Simulation summary

In$_{31}$Se$_{32}$TcTe$_{16}$ (Cm, monoclinic)
functional: r2SCAN+rVV10
remark: the magnetic order is undecided
net magnetization: 0.1 μ_B/atom

Ag$_{16}$MoS$_{24}$Sn$_7$Te$_8$Zn$_8$ (Cm, monoclinic)
functional: r2SCAN+rVV10
remark: the magnetic order is undecided
net magnetization: 0.0 μ_B/atom

half-Heusler CuMgSb
functional: DFT-r2SCAN
net magnetization: 0.0 μ_B/atom

As$_3$Sn (R$\bar{3}$m, rhombohedral)
functional: r2SCAN+rVV10
net magnetization: 0.0 μ_B/atom

Sc4HfN4 (R-3m)
functional: r2SCAN+rVV10
net magnetization: 0.0 μ_B/atom

molybdenum monoarsenide (P$\bar{6}$m2, hexagonal)
functional: r2SCAN+rVV10
net magnetization: 0.0 μ_B/atom

AlCdSbTe (R3m, rhombohedral)
functional: DFT-HSE06
net magnetization: 0.0 μ_B/atom

CoGdSn$_2$ (Cmcm, orthorhombic)
functional: DFT-r2SCAN
net magnetization: 0.0 μ_B/atom

AuPd$_6$Zn (Fm$\bar{3}$m, cubic)
functional: DFT-r2SCAN
net magnetization: 0.0 μ_B/atom

zinc metavanadate (P$\bar{1}$, triclinic)
functional: r2SCAN+U
net magnetization: 0.0 μ_B/atom

PbRh$_5$Sb$_3$ (Cmcm, orthorhombic)
functional: DFT-r2SCAN
net magnetization: 0.0 μ_B/atom

CoLaN$_3$ (P2$_1$/m, monoclinic)
functional: DFT-r2SCAN
net magnetization: 0.0 μ_B/atom